DFT results

Q: What does HSEsol give for K2NiF4-type Rb2ZnF4?
A: The computed minimum direct band gap is 7.95 eV, the density is 4.54 g/cc and the E_hull (compound itself excluded from the hull) is -11 meV/atom.

Q: What does hybrid DFT (HSE06) give for tetragonal Tl2AlF5 (space group No. 123)?
A: The computed minimum direct band gap is 5.06 eV.

Q: What does hybrid DFT (HSE06) give for tetragonal CsAuCl3 perovskite (space group I4/mmm)?
A: The computed minimum direct band gap is 1.03 eV.

When Te2Cl (Pnma) is measured, the density is 5.08 g/cm³ (single crystal, X-ray density, X-ray diffraction).
Task: estimate the HSEsol result for orthorhombic Te2Cl (space group No. 62).
Answer: computed minimum direct band gap 1.03 eV, density 5.21 g/cc and E_hull (compound itself excluded from the hull) 19 meV/atom